Calculated properties

Compound, Space group, Method, Shear modulus [GPa], Young's modulus [GPa], Poisson ratio, Density [g/cm³], Hydrostatic bulk modulus [GPa], Universal anisotropy index
PdVF₆, P1̄, r2SCAN+U, 23.2, 55.3, 0.19, 4.37, 27.5, 4.3
MgV₂O₂F₈, C2/m, r2SCAN+rVV10, 9.2, 24.7, 0.34, 2.87, 21.8, 8.1